Al(C₂H₅)₃ adsorbed on η2-CuAl(001) terminated by Al and Cu (axes b < c < a) by RPBE//rev-vdW-DF2 (remark: the same calculation in rev-vdW-DF2 missed its lab check; some starts fell apart, so it may be short-lived) => adsorption energy (negative if bound) -0.22 eV, formation energy (against Al(s), CH4(g) and H2(g)) 4.74 eV
CH₃CH(CH₃)OH adsorbed on the Pt (111) facet by RPBE//rev-vdW-DF2 (remark: the same calculation in rev-vdW-DF2 missed its lab check) => adsorption energy (negative if bound) 0.12 eV, formation energy (against CH4(g), H2O(g) and H2(g)) 2.71 eV
EtSH adsorbed on bare amorphous HfO2, 0.84 intact molecules per nm² by rev-vdW-DF2//r²SCAN+rVV10 (remark: not checked against measurements; one small patch, and a learned potential made the glass; at best metastable, as a reacted form is lower in r2SCAN+rVV10) => adsorption energy (negative if bound) -1.35 eV
Si₂H₆ on Ni/Si-terminated NiSi(111) with 1.9 dmap nm⁻² preadsorbed, 1.54 nm² cell, dmap: 1-dimethylamino-2-propoxide by optB88-vdW//rev-vdW-DF2 (remark: the same calculation in rev-vdW-DF2 missed its lab check on clean surfaces; an adsorbed state may be short-lived; the layer has a lower arrangement that the search missed) => adsorption energy (negative if bound) -0.40 eV
adsorbed atomic N on substrate-free monolayer MoSe₂, 0.66/nm² coverage by rev-vdW-DF2//r²SCAN+rVV10 (remark: not checked against measurements; at best metastable, as a reacted form is lower in r2SCAN+rVV10) => adsorption energy (negative if bound) -2.42 eV, adsorption energy (against half a free N2 molecule) 2.74 eV
GaMe3 adsorbed on bare tetragonal SrTiO3(001), SrO-ended, 0.83 intact molecules per nm² by ωB97M-V//r²SCAN+rVV10 (remark: not checked against measurements; the real surface's reconstruction is left out) => adsorption energy (negative if bound) -2.35 eV
SiH2I2 adsorbed on Si-terminated PtSi(011) (axes b < a < c) precovered with 3.8 CH3 per nm², 1.58 nm² surface supercell by RPBE//rev-vdW-DF2 (remark: the same calculation in rev-vdW-DF2 missed its lab check on clean surfaces) => adsorption energy (negative if bound) 0.35 eV
Ru(MeCp)2 adsorbed on Ru(0001) precovered with 7.5 CO per nm², 1.59 nm² cell by rev-vdW-DF2 (remark: this method missed its lab check on clean surfaces) => adsorption energy (negative if bound) -1.74 eV, change in adsorption energy from the clean surface (positive if weaker) -0.45 eV
atomic N adsorbed on chlorinated α-Al2O3(0001), with 5.1 terminal Cl and 5.1 bridging OH per nm², coverage 0.73 per nm² by RPBE-D3//r²SCAN+rVV10 (remark: not checked against measurements; at best metastable, as a reacted form is lower in r2SCAN+rVV10) => adsorption energy (negative if bound) -0.04 eV, adsorption energy (against half a free N2 molecule) 5.02 eV
Mo(CO)6 adsorbed on Mo(321) precovered with 10.8 H per nm², 1.67 nm² cell by rev-vdW-DF2 (remark: this method missed its lab check on clean surfaces; it may split as it lands) => adsorption energy (negative if bound) -3.67 eV
GaEt3 adsorbed on Ge(100)-(2×1), with one OH and one H on each dimer, and every OH on the same side of the row, 0.78 intact molecules per nm² by r²SCAN+rVV10 (remark: not checked against measurements; at best metastable, as a reacted form is lower in r2SCAN+rVV10) => adsorption energy (negative if bound) -1.20 eV
GaEt3 adsorbed on fluorinated monoclinic ZrO2(-111), with 18.0 F per nm², 0.75 intact molecules per nm² by rev-vdW-DF2//r²SCAN+rVV10 (remark: not checked against measurements; the surface is metastable, as it has a lower form) => adsorption energy (negative if bound) -0.56 eV
CO adsorbed on Ni-terminated δ-Ni2Si(100) (axes b < a < c) precovered with 5.7 CO per nm², 1.05 nm² surface supercell by rev-vdW-DF2 (remark: this method missed its lab check on clean surfaces) => adsorption energy (negative if bound) -1.49 eV, change in adsorption energy from the clean surface (positive if weaker) 0.35 eV
CH₄ on pristine β-Mo₂N-type tetragonal W₂N(001), 0.68 intact molecules per nm² by vdW-DF2 (remark: the same calculation in r2SCAN+rVV10 missed its lab check; the surface is metastable, as it has a lower form) => adsorption energy (negative if bound) -0.14 eV
Ti(CH3)2Cp2 adsorbed on Si/Ti-terminated Ti5Si3(0001) by optB88-vdW//rev-vdW-DF2 (remark: the same calculation in rev-vdW-DF2 missed its lab check; the program warned about an electronic state) => adsorption energy (negative if bound) -1.82 eV, formation energy (against Ti(s), CH4(g) and H2(g)) 9.46 eV
WF6 adsorbed on β-Si3N4(10-10) with 4.5 NH2 and 4.5 NH per nm², coverage 0.76 per nm², intact by r²SCAN+rVV10 (remark: not checked against measurements; a bond of the surface opens) => adsorption energy (negative if bound) -1.27 eV
Al(C₂H₅)I₂/D0_23-ZrAl₃(110) (Al-terminated) by optB88-vdW//rev-vdW-DF2 (remark: the same calculation in rev-vdW-DF2 missed its lab check; some starts fell apart, so it may be short-lived) => adsorption energy (negative if bound) -2.18 eV, formation energy (against Al(s), CH4(g), HI(g) and H2(g)) -2.94 eV
N(CH₃)₂-precovered (2.7 nm⁻²), Si-terminated CoSi₂(111) with adsorbed Co(CO)₄, 1.12 nm² surface supercell by r²SCAN+rVV10//rev-vdW-DF2 (remark: the same calculation in rev-vdW-DF2 missed its lab check on clean surfaces) => adsorption energy (negative if bound) -2.12 eV, change in adsorption energy from the clean surface (positive if weaker) -0.05 eV
SiH₄/Si-terminated NbSi₂(10-12) with an I precoverage of 5.2 nm⁻², 1.53 nm² surface supercell by RPBE//rev-vdW-DF2 (remark: the same calculation in rev-vdW-DF2 missed its lab check on clean surfaces; the layer rearranges into a higher form than its reference, and a lower one may exist) => adsorption energy (negative if bound) 0.31 eV
C2H4 adsorbed on Al/Rh-terminated RhAl(110) precovered with 5.9 AlCl per nm², 1.01 nm² cell by optB88-vdW//rev-vdW-DF2 (remark: the same calculation in rev-vdW-DF2 missed its lab check on clean surfaces) => adsorption energy (negative if bound) -0.56 eV, change in adsorption energy from the clean surface (positive if weaker) 0.47 eV
EtSH adsorbed on bare diamond(100), with symmetric dimers (2×1), 0.99 intact molecules per nm² by HSE06-D3//r²SCAN+rVV10 (remark: the same calculation in r2SCAN+rVV10 missed its lab check; at best metastable, as a reacted form is lower in r2SCAN+rVV10) => adsorption energy (negative if bound) -0.49 eV
CHCCHCO adsorbed on the Rh (100) facet by r²SCAN+rVV10//rev-vdW-DF2 (remark: the same calculation in rev-vdW-DF2 missed its lab check) => adsorption energy (negative if bound) -5.01 eV, formation energy (against CH4(g), H2O(g) and H2(g)) 4.48 eV
O₂ on Cp-precovered Ir(111) (1.9 Cp/nm²), 1.61 nm² surface supercell by rev-vdW-DF2 (remark: this method missed its lab check on clean surfaces; an adsorbed state may be short-lived; the layer has a lower arrangement that the search missed) => adsorption energy (negative if bound) -1.69 eV
CH₃NCH₂ adsorbed on Al-terminated Al₃Ta(110) with 17.2 × 10¹⁴ atoms/cm² of predeposited Al, 1.4 nm² surface supercell by optB88-vdW//rev-vdW-DF2 (remark: the same calculation in rev-vdW-DF2 missed its lab check on clean surfaces; the surface itself rearranges) => adsorption energy (negative if bound) -1.78 eV, change in adsorption energy from the clean surface (positive if weaker) -0.18 eV
MoO₂Cl₂ adsorbed on the I-precovered (5.6 nm⁻²), Si-terminated (112) surface of tetragonal MoSi₂, 1.24 nm² surface supercell by rev-vdW-DF2 (remark: this method missed its lab check on clean surfaces; the surface itself rearranges; the layer rearranges into a higher form than its reference, and a lower one may exist; the search may have missed a lower arrangement of the layer) => adsorption energy (negative if bound) -1.68 eV
MoOCl adsorbed on Si-terminated Mo3Si(110) precovered with 8.9 O per nm², 1.35 nm² cell by optB88-vdW//rev-vdW-DF2 (remark: the same calculation in rev-vdW-DF2 missed its lab check on clean surfaces; the surface itself rearranges; the layer rearranges into a higher form than its reference, and a lower one may exist; the layer has a lower arrangement that the search missed) => adsorption energy (negative if bound) -4.92 eV, change in adsorption energy from the clean surface (positive if weaker) 0.16 eV
HBr adsorbed on GaN(10-10) with one OH on each top Ga and one H on each top N, 1.01 intact molecules per nm² by RPBE-D3//r²SCAN+rVV10 (remark: not checked against measurements; at best metastable, as a reacted form is lower in r2SCAN+rVV10) => adsorption energy (negative if bound) -0.28 eV
Al(CH₃CH(CH₂)CH₃)F₂ fragment on the aluminum-terminated NiAl(100) surface by rev-vdW-DF2 (remark: this method missed its lab check) => adsorption energy (negative if bound) -2.64 eV, formation energy (against Al(s), CH4(g), HF(g) and H2(g)) -2.76 eV
EtSH adsorbed on GaAs(100)-(2×2), ending in As dimers with one H each, coverage 0.78 per nm², intact by ωB97M-V//r²SCAN+rVV10 (remark: not checked against measurements) => adsorption energy (negative if bound) -0.52 eV
pyridine adsorbed on fluorinated bixbyite In2O3(111), with 10.1 F per nm², coverage 0.56 per nm², intact by HSE06-D3//r²SCAN+rVV10 (remark: not checked against measurements; one of several forms of this termination) => adsorption energy (negative if bound) -1.70 eV
WF₆ on H-terminated 4H-SiC(000-1), all top-layer C dangling bonds capped by H, 1.02 intact molecules per nm² by RPBE-D3//r²SCAN+rVV10 (remark: not checked against measurements; the gap nearly closes, so it's sensitive to the cell and method) => adsorption energy (negative if bound) -0.52 eV
octafluorocyclobutane adsorbed on fluorinated wurtzite ZnO(10-10), with 11.9 F per nm², 0.75 intact molecules per nm² by HSE06-D3//r²SCAN+rVV10 (remark: not checked against measurements; the surface is metastable, as it has a lower form) => adsorption energy (negative if bound) -0.35 eV